Computed values

Crystal, Space group, Case, Theory, Remark, Result
Mg5Pd4In4, P-1, "neutral Pd-on-In antisite, 26-atom cell, from the pure elements", PET-OMat-S (machine-learned potential), doubtful: it relaxed to a cell whose proportions differ from the given one's by over 8%, defect formation energy -0.35 eV
orthorhombic ordered Al0.5In1.5Cu, No. 42, -, GGA-PBEsol, -, energy of formation -0.01 eV per atom